{"compound": "a-Ga2O3", "system": "P substitutional on Ga, mean over sites", "method": "HSE06", "remark": "this method failed its lab check; a learned potential made the glass; only 2 of 6 sites gave a value", "transition level above valence band (+2/+1) [eV]": 3.96, "transition level below conduction band (+2/+1) [eV]": -0.18, "transition level above valence band (+1/0) [eV]": 2.33, "transition level below conduction band (+1/0) [eV]": 1.45}